Compound & Space group & System & Functional & Remark & Formation energy E_f [eV] \\
\hline
AcScTeO6 & P312 & neutral V_O, supercell size: 27 atoms, reference: pure elements & LDA & doubtful: it includes the strain energy of another functional's geometry & 3.6 \\